Calculated properties

Q: What does r2SCAN-D4/SMD//B3LYP-D4 give for the aqueous oxidation of the Ge-Si bond of Ge(SiH3)2(OH)-SiH3 (a cluster model of SiGe) by ClO⁻ (3 further explicit waters, etchant at 1 mol/L, multistep oxidation) (remark: this method missed its lab check)?
A: The Gibbs free energy of the reactant complex relative to the separated reactants at 25 °C is 15.2 kJ/mol, the Gibbs free energy change at 25 °C from the separated reactants to transition state 1 (Si-O bond-forming step) is 33.9 kJ/mol, the relative Gibbs energy of the intermediate (bond unbroken, 25 °C, separated reactants = 0) is 17.2 kJ/mol, the Gibbs energy of the second transition state relative to the separated reactants (Ge-O forms, Ge-Si breaks and O-Cl breaks, 25 °C) is 12.1 kJ/mol and the free energy of the product complex with respect to the isolated reactants at 25 °C is -395.4 kJ/mol.

Task: estimate the r2SCAN-D4/SMD//B3LYP-D4 result for the oxidation of the silicon model compound SiH(SiH₃)₂–H at the Si–H bond with HO₂⁻ in water (stepwise oxidation mechanism, 4 additional explicit waters, etchant concentration 1 mol/L) (remark: this method missed its lab check).
Answer: Gibbs free energy of the reactant complex relative to the separated reactants at 25 °C 20.4 kJ/mol, Gibbs free energy change at 25 °C from the separated reactants to transition state 1 (Si-O bond-forming step) 34.6 kJ/mol, free energy ΔG of the reaction intermediate referenced to infinitely separated reactants (adduct, 25 °C) 24.4 kJ/mol, free energy of the second transition state (formation of the H-O bond with cleavage of the Si-H and O-O bonds) with respect to the isolated reactants at 25 °C 42.3 kJ/mol and free energy of the product complex with respect to the isolated reactants at 25 °C -406.5 kJ/mol

Task: estimate the PBE0-D3(BJ)/SMD//B3LYP-D4 result for the aqueous cleavage of the Si-H bond of Si(OH)3-H by OH⁻ with N(CH3)4⁺ (3 further explicit waters, etchant at 1 mol/L, its parts already together, associative path) (remark: this method missed its lab check).
Answer: Gibbs free energy of the reactant complex relative to the separated reactants at 25 °C -21.7 kJ/mol, Gibbs free energy change at 25 °C from the separated reactants to transition state 1 (Si-O bond-forming step) 31.7 kJ/mol, free energy ΔG of the reaction intermediate referenced to infinitely separated reactants (adduct, 25 °C) 9.2 kJ/mol, ΔG(separated reactants → TS2) for Si–H bond cleavage with transfer of H at 25 °C 34.7 kJ/mol and free energy of the product complex with respect to the isolated reactants at 25 °C -92.8 kJ/mol

Task: estimate the ωB97M-V/C-PCM//B3LYP-D4 result for the aqueous peroxyacetic-acid/HF oxidation of the Ge-Si bond in GeH(SiH₃)(OH)-SiH₃ (a SiGe cluster model) (extra explicit H2O: 3, etchant: 1 M and preassociated, oxidation: multistep) (remark: this method missed its lab check).
Answer: Gibbs free energy of the reactant complex relative to the separated reactants at 25 °C 26.7 kJ/mol, Gibbs free energy of the first transition state (Si-O bond formation and 3 H transfers) relative to the separated reactants at 25 °C 73.8 kJ/mol, relative Gibbs energy of the intermediate (bond unbroken, 25 °C, separated reactants = 0) 66.9 kJ/mol, Gibbs energy of the second transition state relative to the separated reactants (Ge-O forms, Ge-Si breaks, O-O breaks and 3 H transfers, 25 °C) 83.5 kJ/mol and free energy of the product complex with respect to the isolated reactants at 25 °C -435.1 kJ/mol